When NiZn2 (space group Pnma) is calculated with r2SCAN, at 300 K with vibrations, the volume at 300 K with vibrations by r2SCAN is 12.46 Å³ per atom.